Computed values

Within PBEsol+U, cubic SrTiO3 [Pm-3m] is found to have a relative permittivity εr (electronic contribution, averaged over directions) of 5.630, a directionally averaged long-wavelength refractive index of 2.373 and a ne − no of 0.000. In experiments on SrTiO3 (Pm-3m), the electronic permittivity is 6.1 (refractive index squared) and the refractive index is 2.409 (cubic, at 589 nm, synthetic). In experiments on SrTiO3 (phase not stated), the size of the birefringence is 0.001 (single crystal, 99% 18O-substituted, ferroelectric, approximate low-temperature maximum, zero field, rotating analyzer).

Within PBEsol, Sc4S2TeSeH4 [C2/m] (remark: doubtful) is found to have a relative permittivity εr (electronic contribution, averaged over directions) of 12.97 and a directionally averaged long-wavelength refractive index of 3.601.

Within LDA, Ra2NaO6Br [Fm-3m] (remark: doubtful) is found to have a relative permittivity εr (electronic contribution, averaged over directions) of 4.111 and a directionally averaged long-wavelength refractive index of 2.028.

Al5P3Sb2 [R3m] was studied in PBEsol (remark: doubtful), where its relative permittivity εr (electronic contribution, averaged over directions) equals 9.920 and its directionally averaged long-wavelength refractive index equals 3.150.

cadmium(II) sulfide [R3m] was studied in r2SCAN+D4, where its relative permittivity εr (electronic contribution, averaged over directions) equals 5.448 and its directionally averaged long-wavelength refractive index equals 2.334. Experimentally, CdS (P63mc) has an electronic permittivity of 5.38. Experimentally, CdS (wurtzite, P63mc) has a refractive index of 2.529.

Within r2SCAN+D3(BJ)-ATM, SiCN2 [Pmn21] is found to have a relative permittivity εr (electronic contribution, averaged over directions) of 5.131 and a directionally averaged long-wavelength refractive index of 2.265.

Within PBEsol, Al4InSb4P [Cm] (remark: doubtful) is found to have a relative permittivity εr (electronic contribution, averaged over directions) of 12.50 and a directionally averaged long-wavelength refractive index of 3.535.

Within PBEsol, HfZn2O4 [C2/m] is found to have a relative permittivity εr (electronic contribution, averaged over directions) of 4.258 and a directionally averaged long-wavelength refractive index of 2.064.

Cd5MgTe6 [R3] was studied in PBEsol (remark: doubtful), where its relative permittivity εr (electronic contribution, averaged over directions) equals 7.940 and its directionally averaged long-wavelength refractive index equals 2.818.

Within PBEsol, CdCu2Cl4 [P-42m] (remark: doubtful) is found to have a relative permittivity εr (electronic contribution, averaged over directions) of 4.486 and a directionally averaged long-wavelength refractive index of 2.118.

BeZn5SSe5 [Pm] was studied in r2SCAN+D3(BJ), where its relative permittivity εr (electronic contribution, averaged over directions) equals 6.103 and its directionally averaged long-wavelength refractive index equals 2.470.

Within PBEsol, Ba2Ga4Te5Se3 [Pm] (remark: doubtful) is found to have a relative permittivity εr (electronic contribution, averaged over directions) of 8.083 and a directionally averaged long-wavelength refractive index of 2.843.

Within PBEsol, VZnAgO4 [I-4] is found to have a relative permittivity εr (electronic contribution, averaged over directions) of 4.420, a directionally averaged long-wavelength refractive index of 2.102 and a ne − no of 0.131.

Within SOGGA, MgGa2Se4 [P-42m] (remark: doubtful) is found to have a relative permittivity εr (electronic contribution, averaged over directions) of 7.064 and a directionally averaged long-wavelength refractive index of 2.658.

Y2Ge2O7 [P21/m] was studied in PBEsol, where its relative permittivity εr (electronic contribution, averaged over directions) equals 3.667 and its directionally averaged long-wavelength refractive index equals 1.915. When Y2Ge2O7 (P41212) is measured, the refractive index is 1.84.

ZnRb4Sb2 [R-3m] was studied in AK13, where its relative permittivity εr (electronic contribution, averaged over directions) equals 3.730 and its directionally averaged long-wavelength refractive index equals 1.931.

ScLaLi2Te4 [P2/m] was studied in PBEsol (remark: doubtful), where its relative permittivity εr (electronic contribution, averaged over directions) equals 9.943 and its directionally averaged long-wavelength refractive index equals 3.153.

ZnCd3Te3S [Cm] was studied in r2SCAN+D3(BJ)-ATM (remark: doubtful), where its relative permittivity εr (electronic contribution, averaged over directions) equals 7.227 and its directionally averaged long-wavelength refractive index equals 2.688.

Within BLYP+D3(BJ), Cs2MgCl4 [I4/mmm] is found to have a relative permittivity εr (electronic contribution, averaged over directions) of 2.693, a directionally averaged long-wavelength refractive index of 1.641 and a ne − no of -0.011.

strontium stannate [R-3] was studied in r2SCAN, where its relative permittivity εr (electronic contribution, averaged over directions) equals 3.548, its directionally averaged long-wavelength refractive index equals 1.884 and its ne − no equals -0.082.

Within LDA, Cs2TeCl4I2 [I4/mmm] is found to have a relative permittivity εr (electronic contribution, averaged over directions) of 4.123, a directionally averaged long-wavelength refractive index of 2.030 and a ne − no of 0.311.

Within PBEsol, SiTeS [I212121] (remark: doubtful) is found to have a relative permittivity εr (electronic contribution, averaged over directions) of 7.668, an average lattice thermal conductivity at 300 K of 2.263 W/(m·K), a mean κ_lat of the monoisotopic crystal at T = 300 K of 2.304 W/(m·K) and a directionally averaged long-wavelength refractive index of 2.769.

Within PBEsol, Pb2ScLiO6 [R3] (ε = +1.6% along [11-20], all other strain components zero) (remark: doubtful) is found to have a relative permittivity εr (electronic contribution, averaged over directions) of 6.364 and a directionally averaged long-wavelength refractive index of 2.523.

Within r2SCAN, Zn3MgSi2S8 [R-3m] (remark: doubtful) is found to have a relative permittivity εr (electronic contribution, averaged over directions) of 6.768 and a directionally averaged long-wavelength refractive index of 2.602.

Within r2SCAN, CsRbNa2S2 [P4mm] is found to have a relative permittivity εr (electronic contribution, averaged over directions) of 3.434, a directionally averaged long-wavelength refractive index of 1.853 and a ne − no of 0.005.

Within PBEsol, Cd4ZnS5 [I-4m2] (remark: doubtful) is found to have a relative permittivity εr (electronic contribution, averaged over directions) of 6.357, an average lattice thermal conductivity at 300 K of 8.866 W/(m·K), a basal-plane (⊥ c) lattice thermal conductivity at T = 300 K of 9.613 W/(m·K), a mean κ_lat of the monoisotopic crystal at T = 300 K of 9.204 W/(m·K) and a directionally averaged long-wavelength refractive index of 2.521.

Within EV93, ScFr3F6 [I4/m] is found to have a relative permittivity εr (electronic contribution, averaged over directions) of 2.366, a directionally averaged long-wavelength refractive index of 1.538 and a ne − no of 0.009.

Lu3ScSe3O4 [Amm2] (on the lattice of Lu3ScS3O4) was studied in PBEsol (remark: doubtful: the k-mesh, or the interpolation on it, may be too coarse), where its relative permittivity εr (electronic contribution, averaged over directions) equals 14.88.

gallium niobate [C2/m] was studied in r2SCAN, where its relative permittivity εr (electronic contribution, averaged over directions) equals 4.213 and its directionally averaged long-wavelength refractive index equals 2.053.

Within LDA, Sc2AsPO6 [R3m] is found to have a relative permittivity εr (electronic contribution, averaged over directions) of 4.046, a directionally averaged long-wavelength refractive index of 2.011 and a ne − no of -0.143.

HfAl2O5 [Cmcm] was studied in LDA, where its relative permittivity εr (electronic contribution, averaged over directions) equals 3.610 and its directionally averaged long-wavelength refractive index equals 1.900.

InCsCl2 [C2/c] (constrained to the CsInBr2 lattice) was studied in r2SCAN, where its relative permittivity εr (electronic contribution, averaged over directions) equals 2.884 and its directionally averaged long-wavelength refractive index equals 1.698.